Computed values

| compound | symmetry | theory | remark | alloy formation enthalpy from the Pm-3m parent compounds KTaO3 and LiTaO3 [meV/atom] |
|---|---|---|---|---|
| KLiTa2O6 | #225 | PBEsol | doubtful: the cell and its end members may not have kept one structure | 3.352 |